DFT results

Calculations on Zn2BiSb3 [P21/c] with strained cells' stresses (r2SCAN) yield a longitudinal modulus used as AMSET input of 72 GPa.
Calculations on wolframite indium orthotantalate [P2/c] with DFT-HSE06 yield a magnetic moment of 0.00 μB per atom.
With DFT-r2SCAN, we obtain for Ni2Te3O8 [C2/c] a bulk modulus B of 58 GPa.
Calculations on the zirconium indium carbide Zr4InC3 [P63/mmc] with DFT-PBEsol yield a formation energy per atom of -0.87 eV/atom.
Calculations on the (201) surface plane of rubidium lithium mercury telluride RbLiHgTe2 [Pnma] with r2SCAN+rVV10 (remark: may be polar) yield a surface energy per unit area of 0.36 J/m^2.
Calculations on the copper aluminum selenide Cu2Al3Se [R-3m] with DFT-r2SCAN yield a density ρ of 4.64 g/cc, an E_coh of 3.72 eV/atom and a total density of states (TDOS) at EF of 0.318 per eV per atom.
With r2SCAN, from the optical spectrum, we obtain for the tin niobium selenide Sn2NbSe2 [P63/mmc] a Drude plasma frequency of 4.75 eV.
With r2SCAN+U, we obtain for the (001) surface plane of platinum titanium oxide Pt2TiO4 [I41/amd] an IP of 7.32 eV.
Calculations on LiCa3AlO2N2 [R3m] (temperature: 300, grain: 20) with Boltzmann equation in PET-MAD, on a structure that the potential relaxed and DFT didn't yield a κl,avg (grain size 20 nm, 300 K, MLIP-BTE) of 5.57 W/m·K.
With DFT-r2SCAN, we obtain for LiMn9Ge8Te18 [Cmmm] a formation energy per atom of -0.32 eV/atom.
Calculations on Tl2Ru2O7 [Fd-3m] (double counting: following, bands: r2scan, kelvin: 600) with r2SCAN+DMFT at 600 K yield a sensitivity of the electrical resistivity to a factor-of-ten decrease in the assumed scattering rate of 10 %, a DMFT-calculated S²/ρ in the PM phase at 600 K of 0.6 μW/(cm K²) and a κel (DMFT, PM phase, T = 600 K) of 4.4 W/m·K.
Calculations on the mercury zinc tin phosphide HgZnSn2P4 [I-42m] (temperature: 600, bands: hse06, carriers: holes, doping: 19) with r2SCAN's bands fitted to HSE06's (with spin-orbit coupling) yield an Eg of the adopted band structure in HSE06 with spin-orbit interaction of 0.80 eV.
Calculations on Cs4Hf3O7(O2) [P-1] with DFT-r2SCAN yield a density ρ of 6.34 g/cc, a formation energy with respect to competing phases of 73 meV atom⁻¹ and an E_coh of 5.64 eV/atom.
With r2SCAN+rVV10, we obtain for the lithium silver gallium sulfide LiAgGa2S4 [I-4] a bulk modulus B of 59 GPa.
With DFT-r2SCAN, we obtain for BeAl4 intermetallic [I4/m] (spin-orbit: if heavy) a logarithmic average phonon frequency ω_log in r2SCAN, including any spin-orbit correction of 28.9 meV, a r2SCAN London penetration depth λL in the clean limit, including any SOC correction of 20 nm, a ξ0 (clean limit, r2SCAN + any SOC correction) of 419 nm, a relative spread of the superconducting gap over the Fermi surface (r2SCAN, with any SOC correction) of 28 % and a product λ⟨ω²⟩ of EPC constant and mean square phonon frequency in r2SCAN, with any SOC correction of 558 meV².
Calculations on the potassium copper selenide KCuSe4 [P213] with DFT-r2SCAN yield a magnetic moment of 0.00 μB per atom.